r²SCAN run on Sr2MgIn [P4/mmm, tetragonal] finished: In 5s orbital occupancy per atom = 1.7, centre of gravity of the occupied In 5s states with respect to the Fermi energy = -4.96 eV, In 5p orbital occupancy per atom = 3.3, centre of gravity of the occupied In 5p states with respect to the Fermi energy = -0.96 eV
r2SCAN+rVV10 run on C10H6Cl4CuF2N2 [P-1, triclinic] finished: Cu 3d orbital occupancy per atom = 9.3, copper 3d band centre (filled states only, valence band top at zero) = -2.06 eV, C 2p orbital occupancy per atom = 2.6, carbon 2p band centre (filled states only, valence band top at zero) = -5.77 eV, N 2p orbital occupancy per atom = 3.5, nitrogen 2p band centre (filled states only, valence band top at zero) = -5.48 eV
r²SCAN run on PrDyCrN4 [P2_1/m, monoclinic] finished: N 2p orbital occupancy per atom = 3.9, nitrogen 2p band centre (filled states only, valence band top at zero) = -2.34 eV
r2SCAN+rVV10 run on LiBaAuSe2 [Cmme, orthorhombic] finished: Ba 5p orbital occupancy per atom = 6.0, barium 5p band centre (filled states only, valence band top at zero) = -13.52 eV, Au 5d orbital occupancy per atom = 9.6, gold 5d band centre (filled states only, valence band top at zero) = -3.74 eV, Se 4p orbital occupancy per atom = 5.2, selenium 4p band centre (filled states only, valence band top at zero) = -2.52 eV